Simulation summary

compound  symmetry  system  functional  remark  result  experiment
Ba2 Cr1 Ni1 O6  P4/mmm, No. 123  -  PBE  -  formation energy per atom -1.9 eV atom⁻¹  -
IrRhPd2  C2/m  -3% uniaxial strain along [001]  LDA  -  average DOS within approximately ±0.2 eV of the Fermi level 1.437 states/eV per atom; mean magnitude of the group velocity on the Fermi surface 3.442 10⁵ m/s  -
ordered Cd$_{0.25}$Zn$_{0.75}$O  Cm, No. 8  +2% biaxial strain in the (100) plane  PBEsol  -  a-axis length 21.80 Å; b-axis lattice constant 3.368 Å; unit-cell parameter c 5.913 Å; crystallographic density D$_x$ 5.916 g cm⁻³; average nearest-neighbor distance ⟨d$_{NN}$⟩ 2.003 Å; minimum distance from Cd to its nearest neighbors 2.158 Å  -
Mo1 Se1 Te1  -  atomically thin sheet  WC  -  hole eff. mass (directional harmonic avg.) 0.701 m₀  -
ordered Zr$_{0.75}$Ti$_{0.25}$O$_2$  Amm2, No. 38  -  SCAN  doubtful  average electron effective mass 2.51 m₀  -
HfWNb2Si4  Pmmm  at 20 GPa  PBE  -  cell volume per atom 14 Å^3/atom  -
As1 I1 In1 Sc1  P-6m2, No. 187  on the lattice of InGaAsI  rev-vdW-DF2  -  average nearest-neighbor distance ⟨d$_{NN}$⟩ 2.816 Å; Sc-site bond length averaged over the 3 nearest neighbours 2.531 Å  -
Al2 S3  Cc, No. 9  -  WC  -  calculated minimum direct band gap 2.680 eV  Al2 S3 (P61): band gap 4.1 eV
WMoO6  P4mm  +2% biaxial strain in the (001) plane  PBE  -  E$_{strained}$ − E$_{unstrained}$ 13.63 meV per atom; average in-plane stress (tensile positive) 7.807 GPa  -
B3 In2 N5  Fmm2, No. 42  at 0.5 GPa  rev-vdW-DF2  -  cell volume per atom 11 Å^3/atom  -
Al2 As2 Bi1 In1  P3m1, No. 156  -  PBEsol  -  lowest Γ-point phonon frequency excluding acoustic modes (imaginary reported as negative) 22.91 cm⁻¹  -
C2 Ta1 Zr1  P3m1, No. 156  -  PBEsol  -  formation energy per atom -0.8 eV atom⁻¹  -